AlGa7Te2Se2S4, sheet; PBE; alloy formation energy referenced to the corresponding Al₄TeSeS₂ and Ga₄TeSeS₂ sheets 3.710 meV per atom
Al3Ga5Te2Se2S4, sheet; MACE-MPA-0 (machine-learned potential); alloy formation energy referenced to the corresponding Al₄TeSeS₂ and Ga₄TeSeS₂ sheets -10.21 meV per atom
ordered Al₀.₈₇₅Ga₀.₁₂₅Te₀.₂₅Se₀.₂₅S₀.₅, nanosheet; PBE; alloy formation energy referenced to the corresponding Al₄TeSeS₂ and Ga₄TeSeS₂ sheets -9.975 meV per atom